DFT results

Calculations on Y2SiC2N6 [No. 12] with r2SCAN (remark: doubtful: the cell and its end members may not have kept one structure) yield a mixing enthalpy with respect to C2/m Y2C3N6 and C2/m Y2Si3N6 of 262.7 meV/atom.